{"compound": "K3NaCuCl6", "space_group": "R-3m", "method": "PET-OMat-S (machine-learned potential)", "heat of formation [eV atom⁻¹]": -1.64}